Computed values

Crystal, Symmetry, Case, Method, "Calculated direct gap Eg,dir [eV]"
Si₃As₄, P-43m, -4.5% [111] uniaxial strain, GW (G₀W₀@PBE), 0.545